[ωB97X-D3(BJ)] post-reaction complex of the ligand exchange WOCl4 + Ga(CH3)3 → WO(CH3)Cl3 + Ga(CH3)2Cl in the gas phase, multiplicity = 1: W-Cl distance (bond that the reaction breaks) = 2.67 Å, W-Cl Mayer bond order (bond that the reaction breaks) = 0.47, Ga-C distance (bond that the reaction breaks) = 3.81 Å, Ga-C Mayer bond order (bond that the reaction breaks) = 0.00, W-C distance (bond that the reaction forms) = 2.14 Å, W-C Mayer bond order (bond that the reaction forms) = 1.08
[ωB97X-D3(BJ)] first-order saddle point on the gas-phase protolysis pathway from WO2Cl2 + PH3 to WO2(PH2)Cl + HCl, on the singlet potential energy surface: W-Cl distance (breaking bond) = 2.66 Å, W-Cl Mayer bond order (breaking bond) = 0.44, H-P distance (breaking bond) = 1.78 Å, H-P Mayer bond order (breaking bond) = 0.38, W-P distance (forming bond) = 2.53 Å, W-P Mayer bond order (forming bond) = 0.82
[ωB97X-D3(BJ)] metathesis reaction WH2Cl3 + AlH3 → WH3Cl2 + AlH2Cl in the gas phase (remark: a structure keeps a stray imaginary mode): W-Cl distance (reacting bond in the first reactant) = 2.26 Å, W-Cl Mayer bond order (reacting bond in the first reactant) = 1.14, Hirshfeld charge on the W in the first reactant = 0.44 e
[ωB97X-D3(BJ)] pre-reaction complex of the gas-phase protolysis WCl5 + PH3 → W(PH2)Cl4 + HCl, doublet spin state: W-Cl distance (bond that the reaction breaks) = 2.27 Å, W-Cl Mayer bond order (bond that the reaction breaks) = 1.14, H-P distance (bond that the reaction breaks) = 1.41 Å, H-P Mayer bond order (bond that the reaction breaks) = 0.95, W-P distance (bond that the reaction forms) = 2.54 Å, W-P Mayer bond order (bond that the reaction forms) = 0.67
[ωB97X-D3(BJ)] gas-phase reaction WHCl4 + H2 → WH2Cl3 + HCl: W-Cl distance (reacting bond in the first reactant) = 2.25 Å, W-Cl Mayer bond order (reacting bond in the first reactant) = 1.18, Hirshfeld charge on the W in the first reactant = 0.49 e, H-H distance (reacting bond in the second reactant) = 0.76 Å, H-H Mayer bond order (reacting bond in the second reactant) = 1.00